Calculated properties

NiCu2Al4 (space group Cmmm) / DFT-PBEsol / lowest optical phonon at the zone centre (negative if imaginary) 102.4 cm⁻¹
ordered Mg₀.₂₅Zn₀.₇₅Se₀.₂₅Te₀.₇₅ (space group No. 156) / DFT-PBEsol / volume 28 Å³/atom